Calculated properties

Within LAK + Landauer transport, hcp ruthenium(0001) / CsCl-structured RuSi(110) (lowest layer listed first, 15 and 8 surface cells matched, strain within 0.8%, close-packed rows parallel) (remark: the same calculation in r2SCAN missed its lab check on sharp joins of pure metals; an idealized interface) is found to have an area-specific resistance of 4.75 fΩ m², a 1 − T̄ for electrons incident from the lower Ru (T̄ = mean transmission probability) of 90.4 %, a mean electron reflection probability for incidence from the upper RuSi of 62.1 % and a Landauer conductance per unit cross-sectional area of 0.1606 ×10¹⁵ S/m².